Calculated properties

Within MACE-MPA-0 (machine-learned potential), AuBiSSe [R3m, No. 160] (remark: doubtful: it includes the strain energy of another functional's geometry) is found to have a formation energy per atom of 0.0 eV atom⁻¹. Within PET-OMat-S+D3(BJ) (machine-learned potential), ordered WS1.25Se0.75 [Cm, No. 8] (ordered Cm structure with 45% unlike-atom pairs) is found to have a formation energy per atom of -0.8 eV atom⁻¹. Within GGA-PBEsol, Sr4Bi2PN [Amm2] (remark: doubtful: it includes the strain energy of another functional's geometry) is found to have a formation energy per atom of -0.7 eV atom⁻¹. Within GGA-PBE, Ag2GaAlO4 [P-6m2, No. 187] is found to have a formation energy per atom of -1.6 eV atom⁻¹.